Computed values

Rh-Al-Ga compound Rh8Al5Ga3 (space group #1)
functional: LDA
remark: doubtful: it includes the strain energy of another functional's geometry
energy of mixing from RhAl and RhGa in the P213 structure: -0.102 meV/atom

Rh-Al-Ga compound Rh2AlGa (space group #4)
functional: revTPSS
remark: doubtful: it includes the strain energy of another functional's geometry
energy of mixing from RhAl and RhGa in the P213 structure: -1.124 meV/atom